We ran PBE0-D3(BJ)//ωB97X-D3(BJ) on the gas-phase dissociation Si(CF3)Cl → Si(CF3) + Cl (remark: not checked against measurements) and found that its energy required to break the bond at T = 0 K is 4.44 eV. We ran PBE0-D3(BJ)//ωB97X-D3(BJ) on the gas-phase dissociation SnFCl3 → SnCl3 + F (remark: not checked against measurements) and found that its energy required to break the bond at T = 0 K is 4.42 eV. We ran B2GP-PLYP-D3(BJ)//ωB97X-D3(BJ) on the gas-phase dissociation 4-ClC6H4NH2 → C6H4Cl (SMILES Clc1cc[c]cc1) + NH2 (parent molecule: 4-chloroaniline) (remark: not checked against measurements) and found that its energy required to break the bond at T = 0 K is 4.45 eV. When the gas-phase dissociation TiCp2Cl → TiCp2 + Cl is calculated with ωB97M-V//ωB97X-D3(BJ) (remark: not checked against measurements), the energy required to break the bond at T = 0 K is 4.23 eV. We ran ωB97M-V//ωB97X-D3(BJ) on the dissociation of CHI₂ into CI₂ and H in the gas phase (remark: not checked against measurements) and found that its energy required to break the bond at T = 0 K is 3.93 eV. When the gas-phase dissociation GeCl2(NCMe) → GeCl(NCMe) + Cl (NCMe: acetonitrile) is calculated with B2GP-PLYP-D3(BJ)//ωB97X-D3(BJ) (remark: not checked against measurements), the energy required to break the bond at T = 0 K is 4.01 eV. When the gas-phase dissociation GeH3(NiPr2) → GeH3 + NiPr2 is calculated with r2SCAN-D4//ωB97X-D3(BJ) (remark: not checked against measurements), the energy required to break the bond at T = 0 K is 2.62 eV. When the gas-phase dissociation ZnMe(NHtBu) → ZnMe + NHtBu is calculated with PBE0-D3(BJ)//ωB97X-D3(BJ) (remark: not checked against measurements), the energy required to break the bond at T = 0 K is 3.21 eV. We ran B2GP-PLYP-D3(BJ)//ωB97X-D3(BJ) on the gas-phase dissociation Ni(OH)(Me-amd) → Ni(OH) + Me-amd (Me-amd: N,N'-dimethylacetamidinato) (remark: not checked against measurements; spin-contaminated; an electronic state is unsure) and found that its energy required to break the bond at T = 0 K is 4.20 eV. When the dissociation of gaseous YI into Y and I atoms is calculated with CCSD(T)//ωB97X-D3(BJ) (remark: not checked against measurements; includes a large, rough spin-orbit shift; an atom's spin-orbit lowering may be too small), the energy required to break the bond at T = 0 K is 3.67 eV. We ran r2SCAN-D4//ωB97X-D3(BJ) on the gas-phase dissociation Hf(OtBu)3 → Hf(OtBu)2 + OtBu (remark: not checked against measurements) and found that its energy required to break the bond at T = 0 K is 5.29 eV. We ran B2GP-PLYP-D3(BJ)//ωB97X-D3(BJ) on the gas-phase dissociation InH2Me → InHMe + H (remark: not checked against measurements) and found that its energy required to break the bond at T = 0 K is 2.93 eV. We ran B2GP-PLYP-D3(BJ)//ωB97X-D3(BJ) on the gas-phase dissociation Ti(OEt)2 → Ti(OEt) + OEt (remark: not checked against measurements; a ground state's spin is unsure; a structure keeps a stray imaginary mode) and found that its energy required to break the bond at T = 0 K is 5.11 eV. When the gas-phase dissociation SiMeI2 → SiI2 + CH3 is calculated with PBE0-D3(BJ)//ωB97X-D3(BJ) (remark: not checked against measurements), the energy required to break the bond at T = 0 K is 2.23 eV. When the gas-phase dissociation GaMe(NHtBu) → Ga(NHtBu) + CH3 is calculated with PBE0-D3(BJ)//ωB97X-D3(BJ) (remark: not checked against measurements), the energy required to break the bond at T = 0 K is 1.15 eV. We ran B2GP-PLYP-D3(BJ)//ωB97X-D3(BJ) on the gas-phase dissociation SiH(OEt) → SiH + OEt (remark: not checked against measurements; a structure keeps a stray imaginary mode) and found that its energy required to break the bond at T = 0 K is 4.64 eV. We ran B2GP-PLYP-D3(BJ)//ωB97X-D3(BJ) on the gas-phase dissociation RuMeCl2 → RuCl2 + CH3 (remark: not checked against measurements) and found that its energy required to break the bond at T = 0 K is 1.89 eV. When the gas-phase dissociation SiH2(OEt) → SiH2 + OEt is calculated with B2GP-PLYP-D3(BJ)//ωB97X-D3(BJ) (remark: not checked against measurements; a structure keeps a stray imaginary mode), the energy required to break the bond at T = 0 K is 3.81 eV. We ran PBE0-D3(BJ)//ωB97X-D3(BJ) on the gas-phase dissociation BH3(py) → BH3 + pyridine (py: pyridine) (remark: not checked against measurements) and found that its energy required to break the bond at T = 0 K is 1.49 eV. We ran r2SCAN-D4//ωB97X-D3(BJ) on the gas-phase dissociation SeH(OMe) → Se(OMe) + H (remark: not checked against measurements) and found that its energy required to break the bond at T = 0 K is 2.88 eV. We ran CCSD(T)//ωB97X-D3(BJ) on the gas-phase dissociation GaBr3(C2H4) → GaBr3 + C2H4 (remark: not checked against measurements) and found that its energy required to break the bond at T = 0 K is 0.37 eV. When the gas-phase dissociation MoCl2(NCMe)2 → MoCl(NCMe)2 + Cl (NCMe: acetonitrile) is calculated with PBE0-D3(BJ)//ωB97X-D3(BJ) (remark: not checked against measurements), the energy required to break the bond at T = 0 K is 4.54 eV. When the gas-phase dissociation PH2(vinyl) → PH2 + C2H3 is calculated with B2GP-PLYP-D3(BJ)//ωB97X-D3(BJ) (remark: not checked against measurements), the energy required to break the bond at T = 0 K is 3.39 eV. When the dissociation of NbF₄Cl into NbF₄ and Cl in the gas phase is calculated with B2GP-PLYP-D3(BJ)//ωB97X-D3(BJ) (remark: not checked against measurements), the energy required to break the bond at T = 0 K is 3.64 eV. We ran r2SCAN-D4//ωB97X-D3(BJ) on the gas-phase dissociation Cu(NEt2) → Cu + NEt2 (remark: not checked against measurements) and found that its energy required to break the bond at T = 0 K is 2.00 eV. We ran CCSD(T)//ωB97X-D3(BJ) on the reaction Mo(C₂H₄)(CO)₂(g) → Mo(C₂H₄)(CO)(g) + CO(g) (remark: not checked against measurements; some of this molecule's thresholds have a large triples correction; a ground state's spin is unsure) and found that its energy required to break the bond at T = 0 K is 2.18 eV. We ran PBE0-D3(BJ)//ωB97X-D3(BJ) on the gas-phase dissociation HfCl(OMe) → Hf(OMe) + Cl (remark: not checked against measurements; the spin-orbit correction may lower a closed shell slightly too much) and found that its energy required to break the bond at T = 0 K is 5.12 eV. When the dissociation of AsF₅ into AsF₄ and F in the gas phase is calculated with ωB97M-V//ωB97X-D3(BJ) (remark: not checked against measurements; unsure, as CCSD(T) disagrees), the energy required to break the bond at T = 0 K is 4.20 eV. We ran ωB97M-V//ωB97X-D3(BJ) on the reaction W(CO)₄(N₂)(g) → W(CO)₃(N₂)(g) + CO(g) (remark: not checked against measurements) and found that its energy required to break the bond at T = 0 K is 1.81 eV. When the gas-phase dissociation W(CF3)Cl5 → W(CF3)Cl4 + Cl is calculated with PBE0-D3(BJ)//ωB97X-D3(BJ) (remark: not checked against measurements), the energy required to break the bond at T = 0 K is 2.22 eV. We ran B2GP-PLYP-D3(BJ)//ωB97X-D3(BJ) on the dissociation of S₂Cl₂ into SSCl and Cl in the gas phase (parent molecule: disulfur dichloride) (remark: not checked against measurements) and found that its energy required to break the bond at T = 0 K is 2.05 eV. When the dissociation of RuCl₂Br₂ into RuClBr₂ and Cl in the gas phase is calculated with B2GP-PLYP-D3(BJ)//ωB97X-D3(BJ) (remark: not checked against measurements), the energy required to break the bond at T = 0 K is 2.74 eV.